Q: What does HSE06 (relaxed in HSE06) give for oxygen vacancy in amorphous gallium–zinc oxide (Ga:Zn atomic ratio 2:1) (168-atom model no. 5) (remark: a learned potential made the glass; not checked against measurements; the RPA puts such levels lower in energy; corrected for the glass's own relaxation)?
A: The E_C − ε(+2/0) with each charge state at its lowest-energy site is 0.29 eV.

Task: estimate the HISS result for hydrogen-occupied oxygen vacancy (one H) in a-In-Ga-Zn-O, metal atomic ratio In:Ga:Zn = 1:3:6 (site average) (remark: a learned potential made the glass; not checked against measurements; some of its traps are shallow in r2SCAN, and may ionise in a larger cell).
Answer: (+/-) transition level below the conduction band -0.20 eV and CTL (+1/-1) depth from the CBM, including any downhill hop at each charge -0.24 eV

Task: estimate the DD-PBE0 result for N on O's site in amorphous In-Zn oxide (In:Zn = 5:1) (at an O site originally bonded to Zn at 2.07 Å, In at 2.16 Å, In at 2.19 Å, In at 2.33 Å) (remark: a learned potential made the glass; not checked against measurements, and a related check on crystals missed; a single hole may be bound too weakly; one site in one model).
Answer: (0/-) acceptor level below the conduction band 1.07 eV and (0/-) acceptor level above the valence band 1.47 eV

Task: estimate the DFT-r2SCAN result for O interstitial in 4:1:1 (In:Ga:Zn) amorphous In-Ga-Zn oxide (at a site where it rests at charge 0 as a peroxide ion, with O bonded to In at 2.32 Å, In at 2.35 Å, Zn at 2.49 Å, and O bonded to In at 2.24 Å, In at 2.27 Å, In at 2.62 Å) (remark: a learned potential made the glass; not checked against measurements, and a related check on crystals missed; a single hole may be bound too weakly; one site in one model; includes a lasting rearrangement of the glass).
Answer: (0/-) acceptor level below the conduction band 0.18 eV, (-/2-) double acceptor level below the conduction band 0.53 eV, (0/-) acceptor level above the valence band 1.10 eV and (-/2-) double acceptor level above the valence band 0.74 eV

Q: What does DFT-r2SCAN give for the V_O-2H complex in a-GaZnO with Ga:Zn = 1:2 (site average) (remark: a learned potential made the glass; not checked against measurements; the RPA puts such levels lower in energy)?
A: The (2+/0) transition level below the conduction band is -0.20 eV and the CTL (+2/0) depth from the CBM, including any downhill hop at each charge is -0.15 eV.

Task: estimate the DFT-r2SCAN result for N-doped amorphous In-Ga-O (one N_O, In:Ga = 3:1) (O site, first-shell In at 2.15, 2.16, 2.17 and 2.21 Å in the undefected cell) (remark: a learned potential made the glass; not checked against measurements, and a related check on crystals missed; a single hole may be bound too weakly; one site in one model).
Answer: (0/-) acceptor level below the conduction band 0.81 eV and (0/-) acceptor level above the valence band 0.43 eV

Task: estimate the HISS result for the peroxide state of self-trapped holes (charge +2) in amorphous In-Ga oxide with cation ratio In:Ga = 2:1 (residing within a few Å of an O atom with states at the top of the valence band, original first shell: In at 2.06, 2.10 and 2.28 Å) (remark: a learned potential made the glass; not checked against measurements, and a related check on crystals missed; one site in one model).
Answer: (2+/0) transition level below the conduction band 1.78 eV and (2+/0) transition level above the valence band 1.58 eV

Task: estimate the HISS result for H interstitial in amorphous Ga-Zn-O (Ga:Zn = 5:1) (174-atom model no. 4) (remark: a learned potential made the glass; not checked against measurements).
Answer: (+1/-1) transition level below the conduction band minimum (most stable site for each charge state, hydride only for charge -1) -0.02 eV and E_C − ε(+1/-1) with each charge state at its lowest-energy site -0.02 eV

Task: estimate the DD-PBE0 result for H interstitial in 1:3:2 (In:Ga:Zn) amorphous In-Ga-Zn oxide (averaged over samples) (remark: a learned potential made the glass; not checked against measurements; some of its traps are shallow in r2SCAN, and may ionise in a larger cell).
Answer: E_C − ε(+1/-1) with each charge state at its lowest-energy site 0.13 eV

Task: estimate the DD-PBE0 result for the chlorine-on-oxygen substitutional defect in InGaZnO4 (amorphous, low density, 5.24 g/cm³) (at an O position whose bonds measured 1.84 and 1.84 Å to Ga and 2.04 Å to Zn before the defect was introduced) (remark: a learned potential made the glass; not checked against measurements; one site in one model).
Answer: (+/-) transition level below the conduction band -0.25 eV

Task: estimate the DD-PBE0 result for the peroxide state of self-trapped holes (charge +2) in amorphous In-Ga oxide with cation ratio In:Ga = 1:2 (residing within a few Å of an O atom with states at the top of the valence band, original first shell: Ga at 1.84, 1.87 and 1.89 Å) (remark: a learned potential made the glass; not checked against measurements, and a related check on crystals missed; one site in one model).
Answer: (2+/0) transition level below the conduction band 2.43 eV and (2+/0) transition level above the valence band 1.63 eV

Task: estimate the DFT-r2SCAN result for H interstitial in 1:1:4 (In:Ga:Zn) amorphous In-Ga-Zn oxide (156-atom model no. 1) (remark: a learned potential made the glass; not checked against measurements; the RPA puts such levels lower in energy).
Answer: (+1/-1) transition level below the conduction band minimum (most stable site for each charge state, hydride only for charge -1) -1.02 eV

Task: estimate the rev-vdW-DF2 result for chromium ad-atom on a free-standing single sheet of hexagonal BN (remark: the electrons may not be bound; the conduction band edge is a weakly bound state; such values missed their lab check).
Answer: (0/-) acceptor level below the conduction band -0.14 eV

Q: What does HSE06 (relaxed in HSE06) give for O interstitial in amorphous Ga-Zn-O (Ga:Zn = 1:1) (at a site where it rests at charge 0 as a peroxide ion, with O bonded to Ga at 1.94 Å, Zn at 2.05 Å, Zn at 2.06 Å, and O bonded to Zn at 1.95 Å, Zn at 2.33 Å, Zn at 2.41 Å) (remark: a learned potential made the glass; not checked against measurements, and a related check on crystals missed; one site in one model)?
A: The (0/-) acceptor level below the conduction band is 1.09 eV, the (-/2-) double acceptor level below the conduction band is 1.55 eV, the (0/2-) transition level above the valence band is 1.28 eV, the (0/-) acceptor level above the valence band is 1.51 eV and the (-/2-) double acceptor level above the valence band is 1.05 eV.

Task: estimate the DFT-HSE06 result for O interstitial in 2:1:2 (In:Ga:Zn) amorphous In-Ga-Zn oxide (at a site where it rests at charge 0 as a peroxide ion, with O bonded to Zn at 2.10 Å, In at 2.20 Å, In at 2.21 Å, and O bonded to In at 2.28 Å, In at 2.41 Å, In at 2.51 Å) (remark: a learned potential made the glass; not checked against measurements, and a related check on crystals missed; a single hole may be bound too weakly; one site in one model).
Answer: (0/-) acceptor level below the conduction band 0.29 eV, (-/2-) double acceptor level below the conduction band 1.49 eV, (0/-) acceptor level above the valence band 2.11 eV and (-/2-) double acceptor level above the valence band 0.91 eV

Task: estimate the HSE06 (relaxed in HSE06) result for oxygen vacancy in amorphous indium–zinc oxide (In:Zn atomic ratio 2:1) (168-atom model no. 6) (remark: a learned potential made the glass; not checked against measurements; the RPA puts such levels lower in energy).
Answer: E_C − ε(+2/0) with each charge state at its lowest-energy site -0.33 eV

Q: What does DFT-r2SCAN give for nitrogen incorporated in place of oxygen in an amorphous oxide of In, Ga and Zn in the atomic ratio 2:2:1 (at an O position whose bonds measured 1.83 and 1.87 Å to Ga and 2.19 Å to In before the defect was introduced) (remark: a learned potential made the glass; not checked against measurements, and a related check on crystals missed; a single hole may be bound too weakly; one site in one model)?
A: The (+/0) donor level below the conduction band is 0.71 eV, the (0/-) acceptor level below the conduction band is 0.41 eV, the (+/0) donor level above the valence band is 0.76 eV and the (0/-) acceptor level above the valence band is 1.07 eV.

Task: estimate the DFT-r2SCAN result for N-doped amorphous In-Zn-O (one N_O, In:Zn = 1:3) (O site originally coordinated by three Zn at 1.95, 1.99 and 2.04 Å and one In at 2.08 Å) (remark: a learned potential made the glass; not checked against measurements, and a related check on crystals missed; a single hole may be bound too weakly; one site in one model; may include the glass's own relaxation).
Answer: (+/0) donor level below the conduction band 0.40 eV, (0/-) acceptor level below the conduction band 0.33 eV, (+/0) donor level above the valence band 0.56 eV and (0/-) acceptor level above the valence band 0.64 eV

Q: What does HISS give for an interstitial O2 molecule in amorphous In-Ga-Zn oxide (In:Ga:Zn = 1:1:2) (at a site beside a void where it rests at charge 0 as a triplet O2 molecule, with O bonded to no metal, and O bonded to Zn at 2.36 Å, Zn at 2.44 Å) (remark: a learned potential made the glass; not checked against measurements, and a related check on crystals missed; one site in one model)?
A: The (0/2-) transition level below the conduction band is 1.16 eV, the (0/-) acceptor level below the conduction band is 1.18 eV and the (-/2-) double acceptor level below the conduction band is 1.14 eV.

Q: What does DFT-r2SCAN give for N on O's site in amorphous In-Ga-Zn oxide (In:Ga:Zn = 2:1:3) (at an O site originally bonded to Zn at 1.94 Å, Zn at 1.97 Å, In at 2.12 Å, In at 2.27 Å) (remark: a learned potential made the glass; not checked against measurements, and a related check on crystals missed; a single hole may be bound too weakly; one site in one model)?
A: The (+/0) donor level below the conduction band is 0.85 eV, the (0/-) acceptor level below the conduction band is 0.46 eV, the (+/0) donor level above the valence band is 0.28 eV and the (0/-) acceptor level above the valence band is 0.67 eV.

Q: What does DD-PBE0 give for N-doped amorphous In-Zn-O (one N_O, In:Zn = 1:2) (O site originally coordinated by three Zn at 1.92, 1.99 and 2.08 Å and one In at 2.10 Å) (remark: a learned potential made the glass; not checked against measurements, and a related check on crystals missed; one site in one model)?
A: The (+/-) transition level below the conduction band is 0.69 eV and the (+/-) transition level above the valence band is 2.04 eV.

Task: estimate the HISS result for N on O's site in amorphous In-Ga-Zn oxide (In:Ga:Zn = 5:1:6) (at an O site originally bonded to Zn at 2.02 Å, In at 2.14 Å, Zn at 2.24 Å, In at 2.36 Å) (remark: a learned potential made the glass; not checked against measurements, and a related check on crystals missed; one site in one model).
Answer: (+/-) transition level below the conduction band 0.68 eV and (+/-) transition level above the valence band 2.44 eV

Q: What does DFT-r2SCAN give for N on O's site in amorphous In-Ga-Zn oxide (In:Ga:Zn = 3:2:1) (at an O site originally bonded to Ga at 1.87 Å, Zn at 2.04 Å, Zn at 2.09 Å, In at 2.10 Å) (remark: a learned potential made the glass; not checked against measurements, and a related check on crystals missed; a single hole may be bound too weakly; one site in one model; includes a lasting rearrangement of the glass)?
A: The (+/0) donor level below the conduction band is 1.03 eV and the (+/0) donor level above the valence band is 0.38 eV.

Task: estimate the DD-PBE0 result for nitrogen incorporated in place of oxygen in an amorphous oxide of In, Ga and Zn in the atomic ratio 1:2:1 (O site with initial bond lengths O–Ga = 1.84 and 1.93 Å, O–In = 2.10 Å, O–Zn = 2.30 Å) (remark: a learned potential made the glass; not checked against measurements, and a related check on crystals missed; one site in one model).
Answer: (+/-) transition level below the conduction band 1.51 eV and (+/-) transition level above the valence band 2.23 eV